Task: estimate the WC result for the (001) surface of FeB (Pnma) (5.9 Å film).
Answer: work function Φ 4.8 eV
As measured, FeB (Pnma) has a work function of 3.6 eV.

Q: What does GGA-PBEsol give for Hf2CrRh (#123)?
A: The lowest ω_opt(Γ) (< 0 if imaginary) is 89.40 cm-1.

Q: What does r²SCAN give for Mn on the Nb site (Mn_Nb) in NbGe2 (#153) (1-in-9 replacement) (remark: doubtful)?
A: The net spin magnetization integrated over the cell is 3.414 μ_B.

Q: What does HSE06 give for Lu on the Gd site (Lu_Gd) in M-type GdTaO4 (#15) (1-in-4 replacement)?
A: The calculated largest energy gap near the Fermi level is 5.594 eV, the calculated HOMO-LUMO gap is 5.594 eV, the net spin magnetization integrated over the cell is 21 μ_B and the largest on-site spin moment is 6.935 μ_B.

Q: What does TM give for AlGaGeO5 (#36) (remark: doubtful: it includes the strain energy of another functional's geometry)?
A: The enthalpy of mixing ΔH_mix from the Cmcm end members Ga2GeO5 and Al2GeO5 is 4.951 meV atom⁻¹.

Task: estimate the HSE06 result for Ge on the Al site (Ge_Al) in V6MoAl (#200) (1-in-4 replacement).
Answer: density of states within about 0.4 eV of the Fermi energy 0.663 states/eV per atom

Q: What does GGA-PBEsol give for B on the C site (B_C) in V4Au2CN (#164) (1-in-4 replacement)?
A: The energy of substitution is 0.9 eV.

Q: What does HSE06 give for a neutral Si self-interstitial (Si_i) in La2RhSi3 (#191) (cell size N_atoms = 24)?
A: The density of states within about 0.4 eV of the Fermi energy is 0.300 states/eV per atom.